{"compound": "rhombohedral samarium rhenium oxide (Sm6ReO12)", "space_group": "R-3", "method": "r2SCAN", "density [g/cm³]": 7.72, "energy above competing phases [meV/atom]": 4}
{"compound": "orthorhombic barium molybdenum nitride (BaMo4N6)", "space_group": "Pmm2", "method": "r2SCAN", "density [g/cm³]": 7.33, "energy above competing phases [meV/atom]": -40, "cohesive energy [eV/atom]": 5.59, "states at Fermi level [per eV per atom]": 0.15}
{"compound": "monoclinic Mg12Hf11CrB47C", "space_group": "Cm", "method": "r2SCAN", "density [g/cm³]": 6.72, "energy above competing phases [meV/atom]": 48, "cohesive energy [eV/atom]": 6.00, "states at Fermi level [per eV per atom]": 0.14}
{"compound": "monoclinic CsY16Ni14Bi14Te4", "space_group": "Pm", "method": "r2SCAN+rVV10", "density [g/cm³]": 7.77, "energy above competing phases [meV/atom]": 15, "cohesive energy [eV/atom]": 4.65, "states at Fermi level [per eV per atom]": 0.07}